DFT results

Within r²SCAN+rVV10, LaYAsTe in R3m, no. 160 is found to have an ε_2 at 0.5 eV excluding the intraband (Drude) term of 8.7, an ε_2 at 0.75 eV excluding the intraband (Drude) term of 3.6, an ε_2 at 1 eV excluding the intraband (Drude) term of 9.2, an ε_2 at 1.25 eV excluding the intraband (Drude) term of 3.2, an ε_2 at 1.5 eV excluding the intraband (Drude) term of 1.8 and an ε_2 at 2 eV excluding the intraband (Drude) term of 2.1.
antifluorite (NH4)2ReBr6 was studied in r²SCAN+rVV10, where its Re spin moment magnitude (with SOC) equals 1.91 Bohr magnetons.
Sc8InGa2 in Immm was studied in r²SCAN, where its largest magnetic moment from the spin density integrated over an atomic sphere equals 0.56 Bohr magnetons.
Mg2In5Bi in Pbam, no. 55 was studied in r²SCAN, where its bare Drude plasma energy equals 6.21 eV, its minimum unscreened plasma energy over polarizations equals 5.86 eV, its energy of the lowest-lying plasmon equals 11.39 eV, its Q_LSP (−ε′/ε″) at 633 nm equals 1.6, its solar absorptivity of the opaque material equals 14 % and its VLT (10 nm film) equals 14 %.
MgZr2Se4 in P2/m, no. 10 was studied in r²SCAN, where its ε_2 at 3 eV excluding the intraband (Drude) term equals 3.3 and its ε_2 at 5 eV excluding the intraband (Drude) term equals 9.0.
Within r²SCAN, Fe5Co24 in I-43m is found to have a magnetization M of 2.00 Bohr magnetons per atom.
Within r²SCAN, YSeF in Cmcm is found to have a ΔE(VB1–VB2) of 0.28 eV.
Within r²SCAN, Nb3C2S in P63/mmc, no. 194 is found to have an occupation n_4d per Nb atom of 4.0, an E_F-referenced center of mass of the occupied Nb 4d partial DOS of -4.20 eV, an occupation n_2p per C atom of 3.2, an E_F-referenced center of mass of the occupied C 2p partial DOS of -4.69 eV, an occupation n_3p per S atom of 4.4 and an E_F-referenced center of mass of the occupied S 3p partial DOS of -5.85 eV.
Within r²SCAN, BiMoO4F in P21/c is found to have a ⟨q_Bader⟩(Bi) of 2.21 e, a ⟨q_Bader⟩(Mo) of 2.75 e, a ⟨q_Bader⟩(O) of -1.05 e and a ⟨q_Bader⟩(F) of -0.76 e.
Within r²SCAN, Sr5V3O13 in P63/m, no. 176 is found to have a conduction-band effective mass of 20.00 m_e.
Within r²SCAN+U, CuPd2PtO6 in Cmmm, no. 65 is found to have an atomic volume of 11.0 Å³/atom.
Cs3(BF4)F2 in Cmc21, no. 36 was studied in r²SCAN, where its occupation n_5p per Cs atom equals 5.9, its occupied Cs 5p band centre relative to the VBM equals -5.51 eV, its occupation n_2p per B atom equals 0.8, its occupied B 2p band centre relative to the VBM equals -6.33 eV, its occupation n_2p per F atom equals 5.7 and its occupied F 2p band centre relative to the VBM equals -2.80 eV.
Within r²SCAN, Mg2ScCr3Se8 in R-3m, no. 166 is found to have an average Bader volume of Mg of 6.9 Å³, an average Bader volume of Sc of 10.5 Å³, an average Bader volume of Cr of 11.0 Å³ and an average Bader volume of Se of 32.6 Å³.
Within r²SCAN+rVV10, Ge(NH2)2F2 in C2/m, no. 12 is found to have an atomic volume of 8.0 Å³/atom.
Within r²SCAN, La2InSi2 in Pbam, no. 55 is found to have a ⟨q_Bader⟩(La) of 1.35 e, a ⟨q_Bader⟩(In) of -0.55 e and a ⟨q_Bader⟩(Si) of -1.08 e.
BaLaRu2Ge2 in P4mm, no. 99 was studied in r²SCAN, where its Ba 5d projected DOS at the Fermi level (states/eV per Ba atom) equals 1.10, its La 5d projected DOS at the Fermi level (states/eV per La atom) equals 0.78, its La 4f projected DOS at the Fermi level (states/eV per La atom) equals 0.045, its Ru 4d projected DOS at the Fermi level (states/eV per Ru atom) equals 0.42, its Ge 4s projected DOS at the Fermi level (states/eV per Ge atom) equals 0.019 and its Ge 4p projected DOS at the Fermi level (states/eV per Ge atom) equals 0.23.
Sb4Se3S3 in P21/m, no. 11 was studied in r²SCAN+rVV10, where its conduction-band effective mass equals 0.45 m_e.
Ti3Sn7O20 in Cmmm, no. 65 was studied in r²SCAN, where its Pugh's ductility index (B/G) equals 2.08, its longitudinal sound velocity equals 7.57 km/s, its sound velocity v_T (shear mode) equals 4.10 km/s, its mean acoustic wave velocity equals 4.57 km/s, its Debye temperature θ_D equals 601 K and its glass limit of κ_lat equals 1.7 W m⁻¹ K⁻¹.
Within r²SCAN+rVV10, Rb4(O2)Br3 in C2/c, no. 15 is found to have an atomic volume of 33.4 Å³/atom.
Within r²SCAN, Ta4CrFe3 in P4/mmm is found to have a Cr spin moment magnitude (with SOC) of 0.75 Bohr magnetons and a total spin magnetization with SOC of 2.22 μB per formula unit.
Within r²SCAN+rVV10, GePH in Cmc21, no. 36 is found to have a hole effective mass along c of 0.42 m_e, a m_h* along b of 1.0 m_e and a hole effective mass along a of 2.6 m_e.
Within r²SCAN+rVV10, Cs3Cd2InBr8 in P-3m1, no. 164 is found to have a ΔE(VB1–VB2) of 1.53 eV.
Within r²SCAN, Ta2RhIrGe2 in Pm, no. 6 is found to have an occupation n_4s per Ge atom of 1.4, an occupied Ge 4s band centre relative to the VBM of -8.84 eV, an occupation n_4p per Ge atom of 3.1 and an occupied Ge 4p band centre relative to the VBM of -3.02 eV.
In2GaNpBr6 in R3, no. 146 was studied in r²SCAN+rVV10, where its density-of-states mass of conduction electrons equals 15 m_e, its effective density of states at the conduction band edge at 300 K equals 1.5e+21 per cm³, its energy difference from the first conduction band to the next with the same spin equals 0.07 eV, its E_CBM(opposite spin) − E_CBM equals 0.49 eV, its effective mass of holes equals 31 m_e and its hole density-of-states effective mass equals 8.7 m_e.